First-principles data

When interstitial O near the interface of SiO2 on Si(111) (5.6 Å into the amorphous SiO2 from interface 2, bonded to 2 Si at charge 0, bonded to 2 Si at charge -2) is calculated with r2SCAN meta-GGA (remark: one site in one model; shallow levels aren't counted; the defect moves or rebonds away from this site; its depth differs with its charge), the thermodynamically stable charge state across the entire band gap of Si is -2 e.